RhPd2Pt (P63/mmc) by r²SCAN -> imaginary part of the interband dielectric function at 3 eV 12, imaginary part of the interband dielectric function at 5 eV 4.3
Al7Au2Ca3 (R-3m) by r²SCAN -> imaginary part of the interband dielectric function at 3 eV 14, imaginary part of the interband dielectric function at 5 eV 4.7
LaPdPtZn2 (Imm2) by r²SCAN -> imaginary part of the interband dielectric function at 0.5 eV 84, imaginary part of the interband dielectric function at 0.75 eV 75, imaginary part of the interband dielectric function at 1 eV 56, imaginary part of the interband dielectric function at 1.25 eV 27, imaginary part of the interband dielectric function at 1.5 eV 17, imaginary part of the interband dielectric function at 2 eV 14
Al4Cu3NiY2 (P-4m2) by r²SCAN -> imaginary part of the interband dielectric function at 3 eV 8.7, imaginary part of the interband dielectric function at 5 eV 7.9
Zn9Cu3Mg (C2/m) by r²SCAN -> imaginary part of the interband dielectric function at 3 eV 11, imaginary part of the interband dielectric function at 5 eV 3.6
Al8GaPd2 (C2/m) by r²SCAN -> imaginary part of the interband dielectric function at 3 eV 20, imaginary part of the interband dielectric function at 5 eV 4.6
Zr3Zn (Pm-3n) by r²SCAN -> imaginary part of the interband dielectric function at 0.5 eV 92, imaginary part of the interband dielectric function at 0.75 eV 93, imaginary part of the interband dielectric function at 1 eV 53, imaginary part of the interband dielectric function at 1.25 eV 52, imaginary part of the interband dielectric function at 1.5 eV 39, imaginary part of the interband dielectric function at 2 eV 24
BaCd2SbAs (P3m1) by r2SCAN+rVV10 -> imaginary part of the interband dielectric function at 0.5 eV 2.2, imaginary part of the interband dielectric function at 0.75 eV 2.5, imaginary part of the interband dielectric function at 1 eV 2.1, imaginary part of the interband dielectric function at 1.25 eV 2.1, imaginary part of the interband dielectric function at 1.5 eV 3.1, imaginary part of the interband dielectric function at 2 eV 9.2
Ni9VSc2 (P4/mmm) by r²SCAN -> imaginary part of the interband dielectric function at 0.5 eV 13, imaginary part of the interband dielectric function at 0.75 eV 36, imaginary part of the interband dielectric function at 1 eV 42, imaginary part of the interband dielectric function at 1.25 eV 49, imaginary part of the interband dielectric function at 1.5 eV 54, imaginary part of the interband dielectric function at 2 eV 38
Ti4Ge2CN (P-3m1) by r²SCAN -> imaginary part of the interband dielectric function at 3 eV 15, imaginary part of the interband dielectric function at 5 eV 11
AlCu4Sc2La (R-3m) by r²SCAN -> imaginary part of the interband dielectric function at 0.5 eV 69, imaginary part of the interband dielectric function at 0.75 eV 49, imaginary part of the interband dielectric function at 1 eV 52, imaginary part of the interband dielectric function at 1.25 eV 41, imaginary part of the interband dielectric function at 1.5 eV 27, imaginary part of the interband dielectric function at 2 eV 11
Al3Ga5Sr2 (P-4m2) by r²SCAN -> imaginary part of the interband dielectric function at 3 eV 22, imaginary part of the interband dielectric function at 5 eV 4.3